formula  space group  method  result
NpK₃Si₂O₈  C2/m, monoclinic  r2SCAN  electron density of states mass 12 m_e; effective density of conduction states at 300 K 9.9e+20 per cm³; distance to the next conduction band of its spin 0.01 eV; distance to the conduction bottom of the other spin 0.57 eV; hole mass 14 m_e; hole density of states mass 7.2 m_e
C₂₆H₁₈Cl₆N₂O₂  P1̄, triclinic  r2SCAN+rVV10  electron density of states mass 14 m_e; effective density of conduction states at 300 K 1.3e+21 per cm³; distance to the next conduction band 0.65 eV; hole mass 3.5 m_e; hole density of states mass 5.4 m_e; effective density of valence states at 300 K 3.2e+20 per cm³
AgLi₂RbBr₄  I4̄2m, tetragonal  r2SCAN+rVV10  electron density of states mass 0.39 m_e; effective density of conduction states at 300 K 6e+18 per cm³; distance to the next conduction band 1.31 eV; hole mass 8.0 m_e; hole density of states mass 8.6 m_e; effective density of valence states at 300 K 6.3e+20 per cm³
C₁₅H₁₁NOS₂  P1̄, triclinic  r2SCAN+rVV10  electron density of states mass 6.2 m_e; effective density of conduction states at 300 K 3.9e+20 per cm³; distance to the next conduction band 0.03 eV; hole mass 3.2 m_e; hole density of states mass 6.7 m_e; effective density of valence states at 300 K 4.3e+20 per cm³
BiSnBS4  P21  r2SCAN+rVV10  electron density of states mass 0.95 m_e; effective density of conduction states at 300 K 2.3e+19 per cm³; distance to the next conduction band 0.40 eV; hole mass 1.3 m_e; hole density of states mass 2.2 m_e; effective density of valence states at 300 K 8e+19 per cm³
AuLa₃SiS₇  P6₃, hexagonal  r2SCAN  electron density of states mass 1.8 m_e; effective density of conduction states at 300 K 6.1e+19 per cm³; distance to the next conduction band 0.43 eV; hole mass 0.87 m_e; hole density of states mass 3.7 m_e; effective density of valence states at 300 K 1.8e+20 per cm³
BaSr2CaCl8  Pmmm  r2SCAN+rVV10  electron density of states mass 1.0 m_e; effective density of conduction states at 300 K 2.6e+19 per cm³; distance to the next conduction band 0.16 eV; hole mass 1.3 m_e; hole density of states mass 3.9 m_e; effective density of valence states at 300 K 1.9e+20 per cm³
Rb2LiTiF6  Immm  r2SCAN+U  electron density of states mass 18 m_e; effective density of conduction states at 300 K 1.9e+21 per cm³; distance to the next conduction band of its spin 0.00 eV; distance to the conduction bottom of the other spin 0.62 eV; hole mass 23 m_e; hole density of states mass 8.8 m_e
PaCr₂IO₈  Cmmm, orthorhombic  r2SCAN  electron density of states mass 2.2 m_e; effective density of conduction states at 300 K 8.2e+19 per cm³; distance to the next conduction band of its spin 0.16 eV; hole mass 1.1 m_e; hole density of states mass 1.5 m_e; effective density of valence states at 300 K 4.4e+19 per cm³
C₁₀H₁₄O₄Pd  P2₁/c, monoclinic  r2SCAN+rVV10  electron density of states mass 17 m_e; effective density of conduction states at 300 K 1.7e+21 per cm³; distance to the next conduction band 0.00 eV; hole mass 2.8 m_e; hole density of states mass 10 m_e; effective density of valence states at 300 K 8.2e+20 per cm³
V₂In₃F₉  R3̄c, rhombohedral  r2SCAN+U  electron density of states mass 20 m_e; effective density of conduction states at 300 K 2.2e+21 per cm³; distance to the next conduction band of its spin 0.03 eV; hole mass 38 m_e; hole density of states mass 27 m_e; effective density of valence states at 300 K 3.4e+21 per cm³
FeMnSbO₆  P4₂nm, tetragonal  r2SCAN+U  electron density of states mass 6.4 m_e; effective density of conduction states at 300 K 4.1e+20 per cm³; distance to the next conduction band of its spin 0.00 eV; hole mass 1.7 m_e; hole density of states mass 1.7 m_e; effective density of valence states at 300 K 5.4e+19 per cm³
BaPdP2O7  Pnma  r2SCAN  electron density of states mass 10 m_e; effective density of conduction states at 300 K 8e+20 per cm³; distance to the next conduction band 0.00 eV; hole mass 1.1 m_e; hole density of states mass 6.2 m_e; effective density of valence states at 300 K 3.8e+20 per cm³
Al₅KS₈  C2/m, monoclinic  r2SCAN  electron density of states mass 1.4 m_e; effective density of conduction states at 300 K 4.2e+19 per cm³; distance to the next conduction band 0.23 eV; hole mass 1.5 m_e; hole density of states mass 5.0 m_e; effective density of valence states at 300 K 2.8e+20 per cm³
TiKCl₃  P1, triclinic  r2SCAN+U+rVV10  electron density of states mass 14 m_e; effective density of conduction states at 300 K 1.3e+21 per cm³; distance to the next conduction band of its spin 0.00 eV; hole mass 19 m_e; hole density of states mass 8.2 m_e; effective density of valence states at 300 K 5.9e+20 per cm³
MnWO3  R-3  r2SCAN+U  electron density of states mass 0.75 m_e; effective density of conduction states at 300 K 1.6e+19 per cm³; distance to the next conduction band of its spin 0.37 eV; distance to the conduction bottom of the other spin 0.92 eV; hole mass 3.0 m_e; hole density of states mass 6.3 m_e
Hg(PF6)Cl  C2  r2SCAN+rVV10  electron density of states mass 0.71 m_e; effective density of conduction states at 300 K 1.5e+19 per cm³; hole mass 4.7 m_e; hole density of states mass 12 m_e; effective density of valence states at 300 K 9.9e+20 per cm³; distance to the next valence band 0.40 eV
DyGdBr₆  C2, monoclinic  r2SCAN+rVV10  electron density of states mass 29 m_e; effective density of conduction states at 300 K 3.9e+21 per cm³; distance to the next conduction band of its spin 0.03 eV; distance to the conduction bottom of the other spin 0.56 eV; hole mass 1.5 m_e; hole mass within layers 3.8 m_e
Tl3TmY2Te6  C2/m  r2SCAN+rVV10  electron density of states mass 3.1 m_e; effective density of conduction states at 300 K 1.4e+20 per cm³; distance to the next conduction band 0.10 eV; hole mass 0.22 m_e; hole density of states mass 0.22 m_e; effective density of valence states at 300 K 2.6e+18 per cm³
Cm2Sn2O7  Fd-3m  r2SCAN  electron density of states mass 0.31 m_e; effective density of conduction states at 300 K 4.3e+18 per cm³; distance to the next conduction band of its spin 1.45 eV; hole mass 2.7 m_e; hole density of states mass 4.6 m_e; effective density of valence states at 300 K 2.5e+20 per cm³
C₁₄H₂₀ClN  P2₁, monoclinic  r2SCAN+rVV10  electron density of states mass 7.9 m_e; effective density of conduction states at 300 K 5.6e+20 per cm³; distance to the next conduction band 0.00 eV; hole mass 2.8 m_e; hole density of states mass 3.1 m_e; effective density of valence states at 300 K 1.4e+20 per cm³
Ca₄S₃Cl₂  C2/m, monoclinic  r2SCAN+rVV10  electron density of states mass 0.87 m_e; effective density of conduction states at 300 K 2e+19 per cm³; distance to the next conduction band 0.93 eV; hole mass 1.6 m_e; hole density of states mass 2.5 m_e; effective density of valence states at 300 K 1e+20 per cm³
SnTi₃Ca₄Si₄O₂₀  P1̄, triclinic  r2SCAN  electron density of states mass 7.3 m_e; effective density of conduction states at 300 K 5e+20 per cm³; distance to the next conduction band 0.01 eV; hole mass 4.9 m_e; hole density of states mass 8.3 m_e; effective density of valence states at 300 K 6e+20 per cm³
Rb2Mg3NpF12  R-3m  r2SCAN  electron density of states mass 26 m_e; effective density of conduction states at 300 K 3.2e+21 per cm³; distance to the next conduction band of its spin 0.72 eV; distance to the conduction bottom of the other spin 1.14 eV; hole density of states mass 39 m_e; effective density of valence states at 300 K 6.1e+21 per cm³